Simulation summary

Q: What does DFT-r2SCAN give for Sr₂InBi₅ (space group No. 65)?
A: The electronic density of states near the Fermi level (within about 0.2 eV) is 0.586 states/eV per atom and the relative energy E_rel (reference: I4/mmm structure) is 5.38 meV atom⁻¹.

Q: What does DFT-HSE06 give for ordered In₀.₅Al₀.₅Te (space group No. 8)?
A: The ρ is 5.063 g/cm³, the average nearest-neighbour interatomic distance is 2.768 angstrom, the lattice constant a is 6.898 angstrom, the lattice constant b is 12.68 angstrom, the c-axis lattice parameter is 6.866 angstrom and the conventional unit cell angle β is 119.9 °.

Task: estimate the DFT-PBEsol result for Co4Ni (space group Immm) (-2% biaxial strain in the (100) plane).
Answer: net spin moment 1.39 μB/atom

Task: estimate the SevenNet-l3i5 (machine-learned potential) result for Y₄CoPtPd (space group No. 10).
Answer: lowest zone-center optical phonon frequency (negative if imaginary) 40.76 1/cm

Q: What does PBEsol+DMFT give for L10 NiPt (space group No. 123) ([001]–[100] shear strain: +1.5%)?
A: The long-time d-shell moment in the paramagnet (maximum over sites) is 0.323 μB, the largest instantaneous d-electron local moment is 1.065 μB and the QP mass enhancement is 1.638.

Task: estimate the DFT-HSE06 result for Sr3ZnO4 (space group Amm2) (on the lattice of Ba3ZnO4).
Answer: calculated band gap 2.88 eV

Q: What does PET-OMat-S (machine-learned potential) give for ordered In₀.₆Ga₀.₄P₀.₄As₀.₆ (space group No. 44) ((010)-plane biaxial strain: -1.2%)?
A: The ΔE vs. the undeformed cell is 2.877 meV atom⁻¹ and the half-trace of the in-plane stress tensor (compression negative) is -1.467 GPa.

Task: estimate the PET-OMat-S (machine-learned potential) result for Co₂Pd₂Mn (space group No. 107).
Answer: bulk modulus K 158 GPa